DFT results

- rhombohedral Cd2OSe (R-3m): DFT (PBE) DOS near EF (about ±0.2 eV) 0.155 states/eV per atom, average vF 3.358 10⁵ m/s
- 15R-SiC: GFN1-xTB (tight binding) (remark: doubtful: it relaxed to a cell whose proportions differ from the given one's by over 8%) DOS near EF (about ±0.2 eV) 0.199 states/eV per atom
- orthorhombic Zr2NbCN2 (Immm), on the lattice of Ti2NbCN2: WC DOS near EF (about ±0.2 eV) 0.282 states/eV per atom
- CoFe2Ni (P4/mmm), on the lattice of CoPd2Ni: BLYP DOS near EF (about ±0.2 eV) 1.193 states/eV per atom, spin polarization near EF -73.33 %, maximum local spin moment 2.847 Bohr magnetons
- L10 NiCu: DFT (LDA) (remark: doubtful) DOS near EF (about ±0.2 eV) 1.075 states/eV per atom
- NbWS3Se (P3m1): PBE+D3(BJ) DOS near EF (about ±0.2 eV) 0.450 states/eV per atom, ħω_p (directional average) 2.317 eV, unscreened plasma energy in the basal plane 2.716 eV, ħω_p,c 1.165 eV, bulk resistivity × MFP, directional mean 27.43 10⁻¹⁶ Ω m², in-plane ρλ product 19.70 10⁻¹⁶ Ω m²
- rhombohedral SnBi2P2I2 (R3m): PBE+D3(BJ) DOS near EF (about ±0.2 eV) 0.576 states/eV per atom
- cubic RhCuAl2 (Fm-3m), +2.25% shear strain between [001] and [110]: AM05 DOS near EF (about ±0.2 eV) 0.351 states/eV per atom, average vF 8.467 10⁵ m/s, energy difference ΔE with respect to the unstrained lattice 2.128 meV atom⁻¹, shearing stress 2.422 GPa
- orthorhombic PtPdSi2 (Pmn21), +2.4% uniaxial strain along [100], other dimensions held: DFT (PBE) DOS near EF (about ±0.2 eV) 0.233 states/eV per atom
- CuCo2AlO4 (C2/m), +1.5% biaxial strain in the (001) plane: DFT (PBE) DOS near EF (about ±0.2 eV) 0.357 states/eV per atom, energy difference ΔE with respect to the unstrained lattice 4.626 meV atom⁻¹, direction-averaged in-plane stress σip (positive for tension) 4.639 GPa
- Pd4GeSi (P-6m2), on the lattice of Ni4GeSi: RPBE DOS near EF (about ±0.2 eV) 0.336 states/eV per atom
- tetragonal TaTiN2 (P4/mmm), +2.4% biaxial strain in the (001) plane: DFT (r2SCAN) DOS near EF (about ±0.2 eV) 0.448 states/eV per atom, average vF 8.267 10⁵ m/s, direction-averaged in-plane stress σip (positive for tension) 16.20 GPa